Simulation summary

| Crystal | Space group | System | Functional | Remark | Result |
|---|---|---|---|---|---|
| Sc₂HfB₆(101̄0) | P6/mmm | film thickness 18.8 Å | mBEEF | - | density of states N(E) averaged over approximately E_F ± 0.2 eV 0.275 states/eV per atom |
| Ba₂ZnAl₂ | Immm | - | GGA-PBEsol | - | density of states N(E) averaged over approximately E_F ± 0.2 eV 0.875 states/eV per atom |
| strontium mononitride | C2/m | - | r2SCAN meta-GGA | - | density of states N(E) averaged over approximately E_F ± 0.2 eV 0.496 states/eV per atom |
| LaSnO | - | (100) film, about 10 Å thick, orientation given in the ordered crystal's axes, with gadolinium in place of the outermost lanthanum | r2SCAN meta-GGA | doubtful | density of states N(E) averaged over approximately E_F ± 0.2 eV 0.211 states/eV per atom |
| Zr2Pd3NiAl2 | P3m1 | (11-20) surface, 10.5 Å film | HISS | - | density of states N(E) averaged over approximately E_F ± 0.2 eV 0.426 states/eV per atom |
| ScCr2Ga4 | I4/mmm | (101) surface, 7.8 Å film | r2SCAN+rVV10 | - | density of states N(E) averaged over approximately E_F ± 0.2 eV 0.568 states/eV per atom; spin polarisation in the vicinity of the Fermi level 6.08 % |
| Ba₂Pt₂In | C2/c | - | GGA-PBEsol | - | density of states N(E) averaged over approximately E_F ± 0.2 eV 0.426 states/eV per atom; Voigt–Reuss–Hill shear modulus 23.25 GPa; E_Hill 61.91 GPa; Poisson's ratio (Hill) 0.331; polycrystalline longitudinal elastic wave velocity v_l 3.071 km/s; transverse wave speed c_T in a polycrystalline solid 1.543 km/s |
| HfMoN2 | Pnma | (100) surface, 5.4 Å film | HSE12s | - | density of states N(E) averaged over approximately E_F ± 0.2 eV 0.254 states/eV per atom |
| Fe₂Co₃Ni₂(112̄0) | R3m | film thickness 3.7 Å | r2SCAN+rVV10 | - | density of states N(E) averaged over approximately E_F ± 0.2 eV 0.723 states/eV per atom; spin polarisation in the vicinity of the Fermi level -56.38 %; maximum local spin moment 3.217 Bohr magnetons |
| TaNbNi₂Al₄(010) | Cm | film thickness 3.8 Å | HSE06 hybrid DFT | - | density of states N(E) averaged over approximately E_F ± 0.2 eV 0.458 states/eV per atom |
| MgScHfFe(110) | P4mm | film thickness 6.5 Å | HSE06 hybrid DFT | doubtful | density of states N(E) averaged over approximately E_F ± 0.2 eV 0.657 states/eV per atom |
| SrPtZn | Pnma | (010) surface, 6.7 Å film | GGA-PBEsol | - | density of states N(E) averaged over approximately E_F ± 0.2 eV 0.350 states/eV per atom |